Simulation summary

SrMg4O5 (space group C2/m) by r²SCAN => mean interatomic distance between oxygen and its 6 nearest neighbouring atoms 2.237 Å
Mg4NbS4O (space group Cm) by r²SCAN => mean interatomic distance between oxygen and its 6 nearest neighbouring atoms 2.310 Å, mean interatomic distance between sulfur and its 6 nearest neighbouring atoms 2.581 Å
Ra4S3O (space group C2/m) by r²SCAN => mean interatomic distance between oxygen and its 6 nearest neighbouring atoms 3.031 Å, mean interatomic distance between sulfur and its 6 nearest neighbouring atoms 3.240 Å
GdLaON (space group P2/m) by PBEsol => mean interatomic distance between oxygen and its 6 nearest neighbouring atoms 2.511 Å, mean interatomic distance between nitrogen and its 6 nearest neighbouring atoms 2.511 Å
Ra3Sr3S2O4 (space group P-1) by r²SCAN => mean interatomic distance between oxygen and its 6 nearest neighbouring atoms 2.848 Å